Computed values

We ran HSE06 on As4FeLi4Mn3O16 [Pm] (remark: not the ground state; doubtful: it includes the strain energy of another functional's geometry) and found that its energy of mixing from LiMnAsO4 and LiFeAsO4 in the Pnma structure is 0.629 meV/atom.